Simulation summary

IrCoSi2 (No. 4); MACE-MPA-0 (machine-learned potential); modulus of rigidity (Hill average): 109.0 GPa; Hill-averaged Young's modulus: 287.9 GPa; VRH Poisson's ratio: 0.321; vL (polycrystal): 6.263 km s⁻¹; vt (polycrystal): 3.217 km s⁻¹; θD from elastic constants: 467.1 K
ordered Sn0.5Si0.5O2 (No. 109); MACE-MPA-0+D3(BJ) (machine-learned potential); modulus of rigidity (Hill average): 89.93 GPa; Hill-averaged Young's modulus: 237.3 GPa; c11: 419.8 GPa; c12: 10.22 GPa; c13: 161.9 GPa; c33: 558.4 GPa
ordered Ga0.5Al0.5As0.5Sb0.5 (No. 156); PET-OMat-S (machine-learned potential); modulus of rigidity (Hill average): 31.87 GPa; Hill-averaged Young's modulus: 79.90 GPa; c11: 101.5 GPa; c12: 36.55 GPa; c13: 24.15 GPa; c33: 113.3 GPa
In2Ga4ScAlO12 (No. 1); SevenNet-0 (machine-learned potential); modulus of rigidity (Hill average): 57.86 GPa; Hill-averaged Young's modulus: 152.5 GPa; maximum zone-centre phonon frequency ω_max of the modelled cell: 686.5 cm⁻¹; energy relative to the composition-weighted average of InGa2AlO6 and InGa2ScO6 in their Cm forms: 0.912 meV atom⁻¹; VRH Poisson's ratio: 0.318; vL (polycrystal): 6.353 km s⁻¹
ordered Hf0.75Zr0.25NCl (No. 8); SevenNet-l3i5+D3(BJ) (machine-learned potential); modulus of rigidity (Hill average): 27.00 GPa; Hill-averaged Young's modulus: 70.21 GPa; VRH Poisson's ratio: 0.300
MnCoSn2O6 (No. 146); rigid-ion Morse (force field) (remark: not the ground state); modulus of rigidity (Hill average): 71.49 GPa; Hill-averaged Young's modulus: 184.2 GPa; maximum zone-centre phonon frequency ω_max of the modelled cell: 753.2 cm⁻¹; energy relative to the composition-weighted average of CoSnO3 and MnSnO3 in their R32 forms: -0.438 meV atom⁻¹
Sn3WO8 (No. 71); PET-OMat-S (machine-learned potential); modulus of rigidity (Hill average): 79.64 GPa; Hill-averaged Young's modulus: 208.8 GPa; maximum zone-centre phonon frequency ω_max of the modelled cell: 721.7 cm⁻¹; VRH Poisson's ratio: 0.311; vL (polycrystal): 6.283 km s⁻¹; vt (polycrystal): 3.290 km s⁻¹
Cs2SnBr3Cl3 (No. 42); GGA-PBEsol; modulus of rigidity (Hill average): 6.19 GPa; Hill-averaged Young's modulus: 15.64 GPa; maximum zone-centre phonon frequency ω_max of the modelled cell: 282.2 cm⁻¹; energy relative to the composition-weighted average of Cs2SnCl6 and Cs2SnBr6 in their Fm-3m forms: 4.062 meV atom⁻¹; VRH Poisson's ratio: 0.263; vL (polycrystal): 2.175 km s⁻¹
Sn4Se7S (R3m); PET-OMat-S (machine-learned potential); modulus of rigidity (Hill average): 21.96 GPa; Hill-averaged Young's modulus: 53.71 GPa; maximum zone-centre phonon frequency ω_max of the modelled cell: 265.8 cm⁻¹; energy relative to the composition-weighted average of SnS2 and SnSe2 in their Fd-3m forms: 3.057 meV atom⁻¹
chalcopyrite MgGeP2; r²SCAN; modulus of rigidity (Hill average): 35.73 GPa; Hill-averaged Young's modulus: 92.07 GPa; c11: 113.8 GPa; c12: 51.44 GPa; c13: 59.17 GPa; c33: 88.35 GPa
CoNiCu2 (Cm); EAM (force field); modulus of rigidity (Hill average): 67.52 GPa; Hill-averaged Young's modulus: 174.6 GPa; VRH Poisson's ratio: 0.293
zinc-blende AlAs (F-43m); r²SCAN; modulus of rigidity (Hill average): 45.21 GPa; Hill-averaged Young's modulus: 113.3 GPa; c11: 117.6 GPa; c12: 56.12 GPa; c44: 58.54 GPa [experiment: shear modulus = 42.4 GPa, Young's modulus = 116 GPa, C11 = 119.9 GPa (zincblende), C12 = 57.2 GPa (zinc blende, 300 K), C44 = 57 GPa (zincblende, 298 K)]
ordered Sn0.75Ge0.25S2 (No. 121); PBE+D3(BJ); modulus of rigidity (Hill average): 14.67 GPa; Hill-averaged Young's modulus: 37.60 GPa; maximum zone-centre phonon frequency ω_max of the modelled cell: 402.1 cm⁻¹; energy relative to the composition-weighted average of GeS2 and SnS2 in their P42/nmc forms: 3.608 meV atom⁻¹; VRH Poisson's ratio: 0.281
ordered SrSe0.5S0.5 (No. 123); PET-OMAD-S+D3(BJ) (machine-learned potential); modulus of rigidity (Hill average): 31.62 GPa; Hill-averaged Young's modulus: 78.51 GPa; energy relative to the composition-weighted average of SrSe and SrS in their Fm-3m forms: 13.84 meV atom⁻¹; VRH Poisson's ratio: 0.241; vL (polycrystal): 4.599 km s⁻¹; vt (polycrystal): 2.685 km s⁻¹
ordered Mg2Si0.25Ge0.75 (No. 221); GGA-PBE; modulus of rigidity (Hill average): 43.77 GPa; Hill-averaged Young's modulus: 102.4 GPa; maximum zone-centre phonon frequency ω_max of the modelled cell: 328.3 cm⁻¹; energy relative to the composition-weighted average of Mg2Si and Mg2Ge in their Fm-3m forms: 0.15 meV atom⁻¹; VRH Poisson's ratio: 0.169; vL (polycrystal): 6.277 km s⁻¹
K8LiAlP4 (C2/m); PET-OMat-S (machine-learned potential); modulus of rigidity (Hill average): 6.62 GPa; Hill-averaged Young's modulus: 17.05 GPa
L12 FeCu3; PET-OMat-S (machine-learned potential) (remark: not the ground state); modulus of rigidity (Hill average): 40.05 GPa; Hill-averaged Young's modulus: 109.1 GPa; maximum zone-centre phonon frequency ω_max of the modelled cell: 246.3 cm⁻¹; mixing enthalpy (reference states: Fe and Cu, both in space group Fm-3m): 172.7 meV atom⁻¹; VRH Poisson's ratio: 0.362
Rh2Co7Ag3 (No. 156); MACE-MPA-0 (machine-learned potential); modulus of rigidity (Hill average): 60.54 GPa; Hill-averaged Young's modulus: 161.2 GPa; c11: 282.5 GPa; c12: 138.7 GPa; c13: 85.22 GPa; c33: 261.0 GPa
SnPbGe2Se2S2 (P1); SevenNet-0 (machine-learned potential); modulus of rigidity (Hill average): 8.88 GPa; Hill-averaged Young's modulus: 23.74 GPa; maximum zone-centre phonon frequency ω_max of the modelled cell: 234.4 cm⁻¹; VRH Poisson's ratio: 0.336; vL (polycrystal): 2.558 km s⁻¹; vt (polycrystal): 1.271 km s⁻¹
Li2TaNbO6 (R3); r²SCAN; modulus of rigidity (Hill average): 79.44 GPa; Hill-averaged Young's modulus: 196.7 GPa; energy relative to the composition-weighted average of LiNbO3 and LiTaO3 in their R3c forms: 1.969 meV atom⁻¹; VRH Poisson's ratio: 0.238; vL (polycrystal): 6.182 km s⁻¹; vt (polycrystal): 3.625 km s⁻¹
ordered Cd0.25Hg0.25Zn0.5Se0.75S0.25 (No. 6); MACE-MPA-0+D3(BJ) (machine-learned potential); modulus of rigidity (Hill average): 17.05 GPa; Hill-averaged Young's modulus: 46.34 GPa; maximum zone-centre phonon frequency ω_max of the modelled cell: 257.8 cm⁻¹; energy relative to the composition-weighted average of CdHgZn2S4 and CdHgZn2Se4 in their Pm forms: 16.92 meV atom⁻¹
WMoSi4 (Cmmm); GGA-PBEsol; modulus of rigidity (Hill average): 194.3 GPa; Hill-averaged Young's modulus: 453.0 GPa
Ba2InBi (Amm2); PET-OMAD-S (machine-learned potential); modulus of rigidity (Hill average): 12.44 GPa; Hill-averaged Young's modulus: 32.03 GPa; VRH Poisson's ratio: 0.288; vL (polycrystal): 2.580 km s⁻¹; vt (polycrystal): 1.409 km s⁻¹; θD from elastic constants: 137.2 K
Al8As7Sb (C2); SevenNet-l3i5 (machine-learned potential); modulus of rigidity (Hill average): 29.99 GPa; Hill-averaged Young's modulus: 77.42 GPa; VRH Poisson's ratio: 0.291; Vickers hardness (empirical model): 4.528 GPa